a-In-Ga-O (cation ratio In:Ga = 1:2), O atom (bonded to 1 In and 2 Ga; 2.87 Å from the defect) at an O vacancy with one H 2.3 Å away (charge -1; as H on metal; the missing O was bonded to 1 In and 3 Ga; the metals nearest to the vacant site are Ga at 1.6 Å, Ga at 1.7 Å, Ga at 2.3 Å, In at 2.7 Å and Ga at 3.3 Å) / r²SCAN (remark: such values missed their lab check; a learned potential made the glass; metals trap two of the electrons, and in HSE06 such forms are almost never as stable as charge +1) / ¹⁷O quadrupolar coupling constant C_Q: 5.71 MHz / quadrupolar asymmetry parameter η_Q: 0.54